Simulation summary

Calculations on the magnesium–magnesium complex (MgGa–MgGa) in wurtzite GaN (charge -1, spin 1/2, about Cs symmetry, nucleus: Ga with 4 N at 1.91 to 1.96 Å, 3.7 Å from the atom with the most spin, mean of 2 alike) with hybrid DFT (HSE06) yield a ⁶⁹Ga nuclear quadrupole coupling eQV_zz/h of -11.6 MHz, an EFG asymmetry parameter η of 0.49, a net unpaired spin inside the atomic Voronoi polyhedron of -0.001 electrons and a Np↑ − Np↓ in the atom's PAW sphere of -0.001 electrons. Calculations on a technetium-on-gallium substitution in beta-gallium sesquioxide (charge +2, spin 1, on the Ga site with 6 O at a mean 2.00 Å, about C1 symmetry, nucleus: Ga with 4 O at 1.82 to 1.87 Å, 3.39 Å from the atom with the most spin) with PBEsol on HSE06 geometries yield a ⁶⁹Ga nuclear quadrupole coupling eQV_zz/h of 20.4 MHz and a net unpaired spin inside the atomic Voronoi polyhedron of 0.009 electrons.